Calculated properties

RhYLi2O4 (P2/m) by optB88-vdW (remark: doubtful) => me* 1.41 mₑ
BaZnOSe (Cmcm) by PET-MAD-S 1.6+D3(BJ) (machine-learned potential) => softest optical mode frequency at q = 0 (negative if unstable) 64.30 cm-1, direction-averaged lattice contribution to the thermal conductivity at 300 K 2.972 W m⁻¹ K⁻¹, lattice thermal conductivity (κxx + κyy + κzz)/3 at 300 K with one isotope per element 2.999 W m⁻¹ K⁻¹
AlB4N5 (I-4m2), -2.25% biaxial strain in the (001) plane by M06-2X => computed Eg^dir 8.368 eV
CuPt5 (P4/mmm), on the lattice of Au5Cu by DFT (PBEsol) => (ρλ)_c 10.58 10⁻¹⁶ Ω m²